Calculated properties

formula; symmetry; theory; net magnetization [μB per atom]
MnFe3Al6; Amm2; GGA-PBEsol; 0.2